First-principles data

r2SCAN+rVV10 gives the band of the bend of OH bonded to Si (mixed with the Si-O stretch of OH bonded to Si; motion of the slab's own bonds; 2 modes per cell) at the reacting site before the step Mo(CO)6 → Mo(CO)5* + CO on (101)-oriented alpha-cristobalite SiO2 with 4.9 Q3 Si-OH surface sites per nm² (supercell cross-section 1.6 nm²) (remark: such values missed their lab check in r2SCAN+rVV10) an intensity-weighted band center in the harmonic approximation of 982 cm-1.